formula & case & theory & remark & result \\
\hline
WSe₂ & W primary knock-on atom (PKA), 2H, PKA with 6 Se neighbours, 150 atoms, T = 0 K, r2SCAN+rVV10 lattice, direction [0.69 0.31 -1 -0.51], 31° from the closest bond vector, passing 1.3 Å from the Se atom 2.2 Å ahead, one run with E_PKA = 27.1 eV & RPBE on r2SCAN geometries & not checked against measurements & trajectory's peak potential energy above that of the defect-free crystal 18.94 eV \\
BN & recoiling B atom, hexagonal BN structure, bonded to 3 N, 192-atom cell at 0 K, at r2SCAN+rVV10's lattice, kicked about 3° off [11-20], 33° from pointing at a bonded neighbour, on a line that passes 0.1 Å from the B atom 2.5 Å ahead, one trajectory after a recoil of 81 eV & r2SCAN molecular dynamics & - & PE at 257.54 fs, referenced to the perfect lattice 22.10 eV \\